Calculated properties

| Compound | Space group | System | Functional | Remark | Result |
|---|---|---|---|---|---|
| AsF$_5$Fr$_2$O | #107 | at 1.5 GPa | HSE06 hybrid DFT | - | atomic volume 20.9 Å^3/atom |
| Ni$_{12}$Si$_7$Ti$_2$ | #147 | - | DFT (PBEsol) | - | atomic volume 11.7 Å^3/atom |
| Hg$_2$NiPd | #123 | - | DFT (PBEsol) | doubtful | ⟨v$_F$⟩ 4.632 10⁵ m/s |
| BaMn$_2$PSb | #107 | spins alternating (100) planes | r2SCAN meta-GGA | - | density of states N(E) averaged over approximately E$_F$ ± 0.4 eV 0.227 states/eV per atom; maximum local spin moment 3.563 μ_B |
| Ni$_4$Pd$_5$ | #71 | -1% uniaxial strain along [100] | MEAM (force field) | - | atomic volume 13.2 Å^3/atom |
| AlGaRh$_2$Zr$_2$ | #187 | - | r2SCAN meta-GGA | - | mass per unit volume 8.118 g/cm3; average distance from each atom to its closest neighbor 2.663 Å; cell parameter a 4.490 Å; c-axis length 5.682 Å; average distance from the Zr site to its 14 nearest neighbors 2.940 Å |
| Ge$_4$Si$_5$Sn | #44 | at 4 GPa | HSE06 hybrid DFT | - | atomic volume 21.4 Å^3/atom |
| PdB | I41/amd | - | MACE-MPA-0 (machine-learned potential) | doubtful: the cell is unstable against strain in DFT | Voigt–Reuss–Hill shear modulus 51.79 GPa; Young's modulus (Voigt–Reuss–Hill average) 143.7 GPa; elastic stiffness coefficient c$_{11}$ 251.1 GPa; elastic stiffness coefficient c$_{12}$ 163.9 GPa; elastic stiffness coefficient c$_{13}$ 196.2 GPa; elastic stiffness coefficient c$_{33}$ 346.9 GPa |